Simulation summary

Al₂Se₃ (P3m1), two-dimensional structure, 2-layer slab by sX-LDA (remark: doubtful: the gap is so narrow that the bands may be crossed or inverted) → theoretical band gap Eg 0.08 eV [experiment: bulk Al2Se3 (wurtzite, P63mc): band gap 3.1 eV (298 K)]
BaMg₂Si₂ (I4/mmm) by HISS → N(E) within ~0.4 eV of EF 0.142 states/eV per atom
ScTiAg₄ (P4/mmm), Pd_Ag center (next to 5 Ag, 4 Sc and 1 Ti), 1 out of 16 by HSE06 → N(E) within ~0.4 eV of EF 0.299 states/eV per atom, near-EF spin polarization -3.51 %, net μ_spin per cell 3.553 μ_B, maximum local spin moment 1.161 μ_B
4Hc-TaSe₂ by vdW-DF-cx → N(E) within ~0.4 eV of EF 0.673 states/eV per atom
HfWO₄ (I4₁md), (110)-oriented surface, t_film = 4.8 Å by HSE06 → conduction band minimum below the vacuum level 3.85 eV
LaY₃Ag₂ (P4/mmm), (110)-oriented surface, t_film = 7.6 Å by r2SCAN → theoretical band gap Eg 0.00 eV
ZrTiGe (I4/mmm), (001)-oriented surface, t_film = 7.4 Å by r2SCAN → surface energy 1.72 J m-2
Cr₂CoIrC (C2/m) by SevenNet-l3i5 (machine-learned potential) → shear sound speed (polycrystalline) 2.810 km s⁻¹, Debye temperature from elastic wave velocities 421.9 K
Ti₃NiS₆ (R-3), (11-20)-oriented surface, t_film = 5.8 Å by PBEsol → N(E) within ~0.2 eV of EF 0.290 states/eV per atom
LaIrAl₆ (P4/mmm), Y_La center, 1 out of 4 by PBEsol+SOC → N(E) within ~0.4 eV of EF 0.332 states/eV per atom
Hf3Ta2S2Se8 (Cm), sheet, 2 layers by r²SCAN+D3(BJ) → energy of cleavage 0.40 J m-2
CaIrFeGe₂ (I-4m2), (100)-oriented surface, t_film = 6.1 Å by SOGGA (remark: doubtful: it includes the strain energy of another functional's geometry) → surface energy 1.67 J m-2
AgAuAl2STe3 (P1) by HSE12 (remark: doubtful: it includes the strain energy of another functional's geometry) → formation energy referenced to the P1 phases of Ag₂Al₂STe₃ and Au₂Al₂STe₃ 4.852 meV per atom
VAlO₃ (P2₁/m), (001)-oriented surface, t_film = 14.0 Å by HSE06 (remark: not the ground state) → average nearest-neighbour interatomic distance 1.835 angstrom, distance between the top and bottom atomic planes of the slab 12.97 angstrom, separation of the closest pair of atoms 1.704 angstrom
Cd₂HgO₃ (R-3m) by r²SCAN+rVV10 → formation energy -1.02 eV atom⁻¹
BaSi₂ (P6/mmm), Au_Si center, Au doping level: 4.17% by HSE06 (remark: doubtful: the cells may differ in a second way, such as a distortion that only some of them made, so their differences needn't come from the stated change) → N(E) within ~0.4 eV of EF 0.392 states/eV per atom
Y2Pt6Si (R-3m) by PBEsol → formation energy -1.08 eV atom⁻¹
Cd₂OTe (I-42d), neutral V_Cd center, 32-atom supercell by r²SCAN-L → N(E) within ~0.4 eV of EF 0.154 states/eV per atom
LiAlPb₂O₆ (R3) by M06-2X → theoretical maximum bandgap in the neighbourhood of the Fermi energy 4.996 eV, theoretical HOMO-LUMO gap 4.996 eV
Ag₂In₂GeO₆ (C2/m) by HISS → electron effective mass m* 0.39 m_0
TiMo₃C₂N₂ (P3m1), neutral Hᵢ center, 32-atom supercell by HSEsol → net μ_spin per cell 2.548 μ_B, maximum local spin moment 0.415 μ_B
Cu₂Hg₄Al₂Te₃Se₅ (Pm) by PET-OMat-S (machine-learned potential) → shear sound speed (polycrystalline) 1.645 km s⁻¹, Debye temperature from elastic wave velocities 180.1 K
Co₂Ga₂Ge (P-3m1), Tl_Ga center, 1 out of 12 by PBEsol → substitution energy E_sub 1.67 eV
MgHfZrPd (P4mm), (110) surface, 13.8 Å film by r²SCAN+SOC → WF 3.90 eV